Computed values

When BaIrF6 (barium hexafluoroiridate(IV)) in R-3m, #166 is calculated with HSE06, the calculated band gap is 2.15 eV.
When Tl3In2GaI6 in C2/m, #12 is calculated with r2SCAN+rVV10, the calculated band gap is 1.67 eV.